compound & symmetry & case & functional & remark & result & observed \\
\hline
Hf2Ta2CN3 & Cmmm & on the lattice of Hf2Zr2CN3 & GAM & - & D(E) averaged from about 0.2 eV below to about 0.2 eV above E$_{F}$ 0.303 states/eV per atom & - \\
Rb$_{2}$VF$_{4}$ & I4/mmm & - & HSE06 hybrid DFT & - & lattice constant a 4.189 Å; c-axis length 13.95 Å; mass per unit volume 4.042 g/cm^3; ⟨d$_{NN}$⟩ 2.304 Å; shortest V nearest-neighbour distance 2.090 Å; distance from vanadium to the furthest atom in its first coordination sphere 2.094 Å & - \\
Ca$_{4}$TeSeF$_{4}$ & Cmmm & +2% biaxial strain in the (001) plane & HSE06 hybrid DFT & - & calculated smallest direct gap 3.113 eV; E$_{strained}$ − E$_{unstrained}$ 4.646 meV/atom; mean in-plane normal stress in the tension-positive convention 1.936 GPa & - \\
MgGeAs$_{2}$O$_{8}$ & C2/m & on the lattice of MgGeP2O8 & WC & - & calculated band gap 2.3 eV & - \\
TiAg$_{2}$ & P6/mmm & - & AM05 & - & D(E) averaged from about 0.2 eV below to about 0.2 eV above E$_{F}$ 0.869 states/eV per atom; average band velocity magnitude at E$_{F}$ 3.707 10⁵ m/s & - \\
AlInO2 & I4mm & +1% uniaxial strain along [110] & DFT-LDA & - & ε$_{∞}$ (isotropic average) 4.827; polarization-averaged long-wavelength refractive index 2.197 & - \\
Nb$_{3}$Cu & Cmmm & on the lattice of Nb3Pd & HSE06 hybrid DFT & - & calculated band gap 0.0 eV & - \\
NbO & P$\bar{6}$m2 & - & r2SCAN meta-GGA & without LO-TO splitting & highest-frequency Γ mode without LO–TO splitting 386 cm-1 & - \\
LiAgIn$_{2}$Te$_{4}$ & I$\bar{4}$ & - & r2SCAN meta-GGA & - & effective mass of electrons 0.14 m_0 & - \\
Nb$_{2}$Ru$_{5}$Ir & Amm2 & on the lattice of V2Ru5Ir & BEEF-vdW & - & D(E) averaged from about 0.2 eV below to about 0.2 eV above E$_{F}$ 1.218 states/eV per atom & - \\
wurtzite BeO & - & +2% uniaxial strain along [1-100], other dimensions held & SG4 & - & low-frequency dielectric constant 7 & unstrained BeO (P63mc): static permittivity = 6.8 (ceramic, at 1 MHz) \\
LiLuNiSn & F$\bar{4}$3m & -2% biaxial strain in the (001) plane & SevenNet-l3i5 (machine-learned potential) & - & average volume per atom 17 Å3/atom & - \\
Bi$_{2}$Ir & Fm$\bar{3}$m & - & r2SCAN meta-GGA & - & elastic tensor component C$_{44}$ 25.01 GPa; Poisson's ratio ν$_{H}$ in the Hill approximation 0.357; longitudinal wave velocity of the polycrystalline aggregate 3.389 km s⁻¹; v$_{t}$ (polycrystal) 1.598 km s⁻¹; Debye temperature from elastic constants 182.9 K & - \\
Sn$_{2}$AsI & R$\bar{3}$m & - & r2SCAN meta-GGA & - & calculated band gap 0.0 eV & - \\
Ta$_{2}$W$_{2}$Ru & I4/mmm & - & optB86b-vdW & - & calculated band gap 0.0 eV & - \\
GaBNAs & Amm2 & - & AK13 & - & calculated smallest direct gap 2.540 eV & - \\